Simulation summary

ZrCuBiS4 (space group Imma, No. 74), temp. 300 K; DFT (r2SCAN); median free path (heat carriers): 73 nm; median speed (heat carriers): 2.1 km/s; median lifetime (heat carriers): 30 ps
MnYS3 (space group Pnma, No. 62), temp. 600 K; DFT (r2SCAN); median free path (heat carriers): 5.1 nm; median speed (heat carriers): 2.5 km/s; median lifetime (heat carriers): 1.8 ps
In2CoGeO6 (space group R3, No. 146), temp. 600 K; r²SCAN+U; median free path (heat carriers): 31 nm; median speed (heat carriers): 3.1 km/s; median lifetime (heat carriers): 7.9 ps
Cd2OSe (space group I-42d), at 300 K; DFT (r2SCAN); median free path (heat carriers): 49 nm; median speed (heat carriers): 1.6 km/s; median lifetime (heat carriers): 23 ps
Rh2ZnSe4 (space group Fd-3m, No. 227), temp. 600 K; DFT (r2SCAN); median free path (heat carriers): 61 nm; median speed (heat carriers): 2.3 km/s; median lifetime (heat carriers): 22 ps
AlBa2SbO6 (space group Fm-3m, No. 225), temp. 600 K; DFT (r2SCAN); median free path (heat carriers): 23 nm; median speed (heat carriers): 3.7 km/s; median lifetime (heat carriers): 4.7 ps
MnZnF4 (space group P21/c, No. 14), temp. 300 K; r²SCAN+U; median free path (heat carriers): 11 nm; median speed (heat carriers): 2.7 km/s; median lifetime (heat carriers): 3.7 ps
V2OF4 (space group C2/c, No. 15), temp. 300 K; r²SCAN+U; median free path (heat carriers): 37 nm; median speed (heat carriers): 3.3 km/s; median lifetime (heat carriers): 9.0 ps
InPt (space group C2/m, No. 12), temp. 300 K; DFT (r2SCAN); median free path (heat carriers): 24 nm; median speed (heat carriers): 1.8 km/s; median lifetime (heat carriers): 12 ps
α-TiY2O5, temp. 600 K; DFT (r2SCAN); median free path (heat carriers): 25 nm; median speed (heat carriers): 3.6 km/s; median lifetime (heat carriers): 6.3 ps
RhMnTiSi (space group F-43m, No. 216), temp. 600 K; DFT (r2SCAN); median free path (heat carriers): 15 nm; median speed (heat carriers): 3.1 km/s; median lifetime (heat carriers): 5.6 ps
Co2GeS4 (space group Fd-3m, No. 227), temp. 300 K; DFT (r2SCAN); median free path (heat carriers): 13 nm; median speed (heat carriers): 2.7 km/s; median lifetime (heat carriers): 5.1 ps
AgZn3C4O12 (space group C2, No. 5), temp. 600 K; DFT (r2SCAN); median free path (heat carriers): 7.6 nm; median speed (heat carriers): 2.8 km/s; median lifetime (heat carriers): 2.3 ps
Ta2Sr4O9 (space group P-3c1, No. 165), temp. 300 K; DFT (r2SCAN); median free path (heat carriers): 10 nm; median speed (heat carriers): 2.3 km/s; median lifetime (heat carriers): 5.5 ps
AmI2 (space group P21/c, No. 14), temp. 300 K; r²SCAN+rVV10; median free path (heat carriers): 16 nm; median speed (heat carriers): 1.2 km/s; median lifetime (heat carriers): 11 ps
Gd4Si3S12 (space group R3c), at 600 K; DFT (r2SCAN); median free path (heat carriers): 2.4 nm; median speed (heat carriers): 1.7 km/s; median lifetime (heat carriers): 1.7 ps
orthorhombic NiSi (space group Pnma, No. 62), temp. 600 K; DFT (r2SCAN); median free path (heat carriers): 15 nm; median speed (heat carriers): 3.8 km/s; median lifetime (heat carriers): 3.3 ps
ErMnO3 (space group Pnma), at 600 K; r²SCAN+U; median free path (heat carriers): 9.4 nm; median speed (heat carriers): 2.7 km/s; median lifetime (heat carriers): 3.6 ps
Fe(PO4)F (space group C2/c), at 300 K; r²SCAN+U; median free path (heat carriers): 13 nm; median speed (heat carriers): 3.0 km/s; median lifetime (heat carriers): 4.0 ps
Sn2Rh (space group I4/mcm, No. 140), temp. 300 K; DFT (r2SCAN); median free path (heat carriers): 13 nm; median speed (heat carriers): 2.3 km/s; median lifetime (heat carriers): 5.5 ps
Ti2Mg2CaO7 (space group Cmc21, No. 36), temp. 600 K; DFT (r2SCAN); median free path (heat carriers): 9.2 nm; median speed (heat carriers): 4.2 km/s; median lifetime (heat carriers): 1.8 ps
PdAs2 (space group C2/c), at 300 K; DFT (r2SCAN); median free path (heat carriers): 130 nm; median speed (heat carriers): 2.4 km/s; median lifetime (heat carriers): 49 ps
HfSc3Rb3Se8 (space group R-3m, No. 166), temp. 600 K; r²SCAN+rVV10; median free path (heat carriers): 11 nm; median speed (heat carriers): 2.1 km/s; median lifetime (heat carriers): 4.8 ps
γ-Li3PS4, temp. 600 K; DFT (r2SCAN); median free path (heat carriers): 22 nm; median speed (heat carriers): 2.5 km/s; median lifetime (heat carriers): 7.7 ps
spinel ZnGa2O4 (space group Fd-3m), at 300 K; DFT (r2SCAN); median free path (heat carriers): 180 nm; median speed (heat carriers): 3.7 km/s; median lifetime (heat carriers): 44 ps
Si3C (space group P-4m2, No. 115), temp. 300 K; DFT (r2SCAN); median free path (heat carriers): 170 nm; median speed (heat carriers): 5.1 km/s; median lifetime (heat carriers): 32 ps
Ga2MnBa4S6F4 (space group Cmce, No. 64), temp. 300 K; DFT (r2SCAN); median free path (heat carriers): 34 nm; median speed (heat carriers): 2.2 km/s; median lifetime (heat carriers): 13 ps
CaSiP2 (space group P41212), at 300 K; DFT (r2SCAN); median free path (heat carriers): 29 nm; median speed (heat carriers): 3.1 km/s; median lifetime (heat carriers): 9.2 ps
BP (space group R-3m, No. 166), temp. 600 K; DFT (r2SCAN); median free path (heat carriers): 99 nm; median speed (heat carriers): 6.2 km/s; median lifetime (heat carriers): 16 ps
ordered Na0.5Li1.5Si3 (space group Pnma, No. 62), temp. 600 K; DFT (r2SCAN); median free path (heat carriers): 12 nm; median speed (heat carriers): 3.8 km/s; median lifetime (heat carriers): 3.2 ps
NiGeF6 (space group R-3, No. 148), temp. 600 K; r²SCAN+U; median free path (heat carriers): 12 nm; median speed (heat carriers): 3.3 km/s; median lifetime (heat carriers): 3.7 ps
SnIrMnTi (space group F-43m, No. 216), temp. 600 K; DFT (r2SCAN); median free path (heat carriers): 11 nm; median speed (heat carriers): 2.4 km/s; median lifetime (heat carriers): 4.0 ps